Simulation summary

- K₂Sc₂HfS₆ (C2/m): DFT-r2SCAN mean Bader charge (K) 0.83 e, mean Bader charge (Sc) 1.89 e, mean Bader charge (Hf) 2.28 e, mean Bader charge (S) -1.29 e
- RuSn₆Bi₂ (P-62m): r2SCAN+rVV10 colour CIELAB (L*) 84, colour CIELAB (a*) 1, colour CIELAB (b*) -1, colour CIELAB (C*) 2
- Hf2SnP (R3m): DFT-r2SCAN unscreened plasma energy of free electrons 4.52 eV, least unscreened plasma energy over polarisations 3.48 eV, lowest plasmon 18.22 eV, sunlight absorbed by an opaque piece 46 %, daylight through a 10 nm film 25 %, width of hyperbolic range 0.00 eV
- Gd2B5 (P21/c): DFT-r2SCAN net magnetic moment 0.00 μB per atom
- Y₅In₂O₂ (Imma): DFT-r2SCAN field gradient Vzz (In) -2.41 ×10²¹ V/m², field gradient's asymmetry (In) 0.94, quadrupole coupling size (In) 45.0 MHz, highest NQR line (In) 6.93 MHz
- Ba3MgGe2O8 (P-3m1): r2SCAN shifted to the HSE06 gap onset of direct absorption at 1 per μm 5.98 eV, calculated onset above band gap 0.16 eV, onset of direct absorption at 10 per μm 6.69 eV, direct absorption at 589 nm 0.00 per μm, efficiency of an ideal solar cell 0.5 μm thick by direct absorption 0.0 %
- RbBaCl₃ (R3c): r2SCAN+rVV10 quadrupole coupling size (Ba) 18.6 MHz, highest NQR line (Ba) 9.32 MHz, field gradient Vzz (Cl) 1.40 ×10²¹ V/m², field gradient's asymmetry (Cl) 0.04, quadrupole coupling size (Cl) 2.76 MHz, highest NQR line (Cl) 1.38 MHz
- MgGa9Al2 (P4/mmm): DFT-r2SCAN (remark: elastically unstable) density 5.61 g/cm³
- HgOsCl₆ (C2/c): r2SCAN+rVV10 electron density of states mass 10 m_e, effective density of conduction states at 300 K 8.2e+20 per cm³, distance to the next conduction band of its spin 0.00 eV, hole mass 1.2 m_e, hole density of states mass 5.9 m_e, effective density of valence states at 300 K 3.6e+20 per cm³
- Hf₃ZrSb₂P₂ (P3m1): DFT-r2SCAN wavelength (dip in reflectance) 440 nm, reflectance (dip in reflectance) 42 %
- Sr₂PtCuN (P4/mmm): DFT-r2SCAN formation energy -0.61 eV per atom
- Y2Ni4ZnAs3 (P-4m2): DFT-r2SCAN reflectance (450 nm) 41 %, reflectance (550 nm) 42 %, reflectance (633 nm) 44 %, reflectance (650 nm) 45 %
- Y2Cu2O2SeS (P4mm): DFT-HSE06 calculated band gap 2.55 eV
- La₄Co₃Ga₁₆ (P4/mmm): DFT-r2SCAN plasma frequency 2.44 eV, rms Fermi velocity 4.76 ×10⁵ m/s, resistivity times mean free path 41.3 ×10⁻¹⁶ Ω m², lowest plasma frequency 1.44 eV, highest plasma frequency 2.81 eV, resistivity times mean free path along best axis 31.8 ×10⁻¹⁶ Ω m²
- AuSc₆S₄ (Cmcm): DFT-r2SCAN colour CIELAB (L*) 75, colour CIELAB (a*) 2, colour CIELAB (b*) 14, colour CIELAB (C*) 14
- Zr₆CoZn (I4/mmm): DFT-r2SCAN electrons per atom (filled shells, Zr 4d) 3.2, band centre from the Fermi level (filled shells, Zr 4d) -1.55 eV, electrons per atom (filled shells, Co 3d) 7.7, band centre from the Fermi level (filled shells, Co 3d) -2.39 eV, electrons per atom (filled shells, Zn 3d) 9.9, band centre from the Fermi level (filled shells, Zn 3d) -7.48 eV
- Ni7Ge4 (Imm2): DFT-r2SCAN volume 12.0 Å³ per atom
- Ba2NiPt (R3m): r2SCAN+rVV10 absorption of a small sphere in water (400 to 700 nm) 21 μm²/μm³, absorption of a small sphere in water (700 to 1350 nm) 9.2 μm²/μm³
- Tl₂CaP₂O₆ (R-3m): r2SCAN shifted to the HSE06 gap with spin–orbit coupling refractive index at 589 nm (across c) 2.00, refractive index at 589 nm (along c) 1.98
- LiHCl2 (Cm): r2SCAN+rVV10 hole density of states mass 2.8 m_e, effective density of valence states at 300 K 1.2e+20 per cm³, distance to the next valence band 0.06 eV
- Rb₂Cd₂BiAs (P4mm): r2SCAN+rVV10 calculated band gap 0.16 eV
- crawfordite (Na₃Sr(CO₃)(PO₄)): DFT-r2SCAN shear modulus 23.1 GPa, Young's modulus 60.9 GPa, Poisson ratio 0.32, density 3.14 g/cm³, hydrostatic bulk modulus 55.9 GPa, universal anisotropy index 1.3 [observed: density = 3.05 g/cm³ (crawfordite, natural sample, about 0.81 Sr per formula)]
- La₄CBi₂ (I4/mmm): r2SCAN+rVV10 formation energy -0.82 eV per atom
- ordered Sr₀.₇₅Ca₀.₂₅Al₂ (R3m): DFT-r2SCAN resistivity times mean free path along worst axis 16.9 ×10⁻¹⁶ Ω m²